Calculations on the gas-phase dissociative ionization e⁻ + Ge(OMe) → Ge⁺ + OCH3 + 2 e⁻ with r2SCAN-D4//ωB97X-D3(BJ) (remark: not checked against measurements) yield a thermochemical threshold energy at 0 K of 11.55 eV.